First-principles data

| compound | symmetry | case | theory | result |
|---|---|---|---|---|
| Ni3CoSi4 | Pm, No. 6 | - | DFT (r2SCAN) | mean density of states in a window of roughly ±0.2 eV centred on E_F 0.258 states/eV per atom |
| Mo2NbTi | Imm2, No. 44 | biaxially strained by +2.4% in the (001) plane | DFT (PBEsol) | mean density of states in a window of roughly ±0.2 eV centred on E_F 0.948 states/eV per atom; strain energy per atom 14.17 meV atom⁻¹; mean in-plane stress (negative in compression) 5.632 GPa |